Computed values

reaction C2* → 2 C* on Si-terminated HfSi(210) (axes b < c < a) | harmonic transition-state theory on RPBE//rev-vdW-DF2 (remark: the saddle has no imaginary mode on a rigid slab; the surface itself rearranges) | log10 of the forward rate constant in s⁻¹ (200 °C) -4.7 | log10 of the forward rate constant in s⁻¹ (300 °C) -1.5 | log10 of the forward rate constant in s⁻¹ (400 °C) 0.8
alpha-Al2O3 (R-3c), interstitial C, net spin 1 μB at charge +1 and 0 μB at charge 0, in a metastable form at charge 0 | HSE06 (remark: one charge is never the lowest (negative U); one vibration describes it poorly; such values missed their lab check) | Huang Rhys factor (charge +1, from the geometry of charge 0) 24 | effective phonon energy (charge +1, along the +1/0 configuration coordinate) 88 meV | Huang Rhys factor (charge 0, from the geometry of charge +1) 44 | effective phonon energy (charge 0, along the +1/0 configuration coordinate) 64 meV | emission width at 0 K (electron capture at charge +1) 0.53 eV | emission width at 0 K (hole capture at charge 0) 0.56 eV
SiCl3OC(CH3)(CHC(CH3)(O)) adsorbed on Si-terminated MnP-type RhSi(011) (axes b < a < c) | rev-vdW-DF2 (remark: this method missed its lab check on binding energies; a lower, chelated state may have been missed) | harmonic free energy of adsorption at 10 Pa (200 °C) -0.60 eV | harmonic free energy of adsorption at 10 Pa (300 °C) -0.29 eV | harmonic free energy of adsorption at 10 Pa (400 °C) 0.02 eV
Si(OH)3–NHCH3 + H3O⁺(aq) (Si–N acid hydrolysis, SiCN cluster model), 3 extra explicit H2O, [etchant] = 1 M, associative alternative to the lowest pathway found | PBE0-D3(BJ)/SMD//B3LYP-D4 (remark: this method missed its lab check; ωB97M-V's Si-N barriers are far below those from measured etch rates) | Gibbs energy barrier at 25 °C (largest rise from the reactants or any minimum reached first) 41.0 kJ/mol
dangling bond on an N atom bonded to two Ga atoms and one Al atom close to the Al0.25Ga0.75N(0001)/Al2O3 interface, 1.1 Å into the Al0.25Ga0.75N from interface 2, the N face, (000-1), of Al0.25Ga0.75N against Al2O3, total charge 0, reaction: N• + H2 → N-H + H | RPBE (remark: one path at one site in one model; the start was held apart, and is no minimum; not checked against measurements) | energy of the initial state relative to the neutral dangling bond alone and H2 in the gas 1.27 eV
the bcc Mo(001) / bcc W(001) junction, listed from the bottom up, strained by up to 0.3%, close-packed rows parallel | r2SCAN + Landauer transport (remark: this method missed its lab check; an idealized interface; it has moments that may be an artifact) | specific resistance 0.250 fΩ m² | mean electron reflection probability (incident from the lower Mo) 33.8 % | mean electron reflection probability (incident from the upper W) 7.15 % | Landauer conductance per area 0.8190 ×10¹⁵ S/m²
lone Ca atom on a free-standing graphene membrane with a 21.8° tilt grain boundary consisting of pentagons and heptagons, relaxed adsorption geometry | r2SCAN+rVV10 | Bader charge of Ca 1.46 e | Hirshfeld moment of Ca 0.00 μB | net spin moment 0 μB | shortest Ca-C distance 2.46 Å
clean (-111)-oriented monoclinic HfO2 surface, surface Hf atom (bonded to 6 O, and to N of the adsorbate; 1.2 Å below the adsorbate-free surface's top heavy atom) beside reacted SiMe2(NMe2)2 (split into C4H12NSi (on Hf and O) and C2H6N (on Hf)), adsorbed at a surface density of 0.76 × 10¹⁴ per cm² | HSE06 ΔSCF on r2SCAN+rVV10 geometries (remark: its lab check passed, but had no case like this; its calibration, in a metal, may not carry over; other products may be lower; less sure for a transition metal in a compound) | core-level Hf 4f7/2 binding energy (from the vacuum level of the adsorbate-free surface, calibrated to one measured line) 20.99 eV
HfO2:Ca (Pca2₁, 3.12% cation-site substitution, 1.56% of O sites vacant for charge balance), (111) film, -3% epitaxial strain, one Hf31CaO63 SQS supercell | r2SCAN+rVV10 | mean Bader charge of Ca 1.57 e | mean Bader charge of Hf 2.72 e | mean Bader charge of O -1.36 e
gaseous Si2H4, name: disilene | B2GP-PLYP-D3(BJ)//ωB97X-D3(BJ) (remark: not checked against measurements) | anion vertical detachment energy 1.62 eV
the gas-phase oxidative addition Ru(CO)3 + CH3OH → RuH(CH3O)(CO)3 | r2SCAN-D4//ωB97X-D3(BJ) (remark: the same calculation in ωB97M-V missed its lab check on activation energies) | activation enthalpy at 298 K (from separated reactants, singlet path) -34.2 kJ/mol
adsorbate-free Ru(0001), C atom (bonded to 3 H and Al, and to Ru of the surface; one of 2 alike) of intact adsorbed AlHMe2, adsorbed at a surface density of 0.99 × 10¹⁴ per cm² | PBEsol ΔSCF on r2SCAN+rVV10 geometries (remark: not checked against measurements; at best metastable, as a reacted form is lower) | core-level C 1s binding-energy shift (relative to C bonded to 3 H and Al in gaseous AlHMe2, after adding the adsorbate-free surface's work function) -1.18 eV
AlNi (Pm-3m), uniaxial tension along [100] superimposed on a constant hydrostatic pressure of 8 GPa, other stress components relaxed, stress and strain relative to the hydrostatic state | PBEsol (remark: past the first instability in r2SCAN) | true tensile stress (at 40% tensile strain) 37.1 GPa | true tensile stress (at 42.5% tensile strain) 40.2 GPa | true tensile stress (at 45% tensile strain) 42.9 GPa | true tensile stress (at 47.5% tensile strain) 45.3 GPa | true tensile stress (at 50% tensile strain) 47.3 GPa | true tensile stress (at 52.5% tensile strain) 48.9 GPa
layered hexagonal Al0.75Sc0.25N doped with 50 cat% Ga, held flat, relaxed lattice parameters and positions (zero stress), one Ga24Sc12Al12N48 SQS, no configurational averaging | LDA (remark: not checked against measurements) | energy relative to the wurtzite phase 208.4 meV per formula unit
gas-phase dissociation Si(vinyl)⁻ → Si + C2H3⁻ | ωB97M-V//ωB97X-D3(BJ) (remark: not checked against measurements) | dissociation energy at 0 K 3.79 eV
splitting of chemisorbed AlFI3 into adsorbed AlFI2 and an iodine adatom on Al-terminated Al3Ti(110) | optB88-vdW//rev-vdW-DF2 (remark: this method puts whole depositions too far uphill) | reaction energy (each species adsorbed separately) -0.74 eV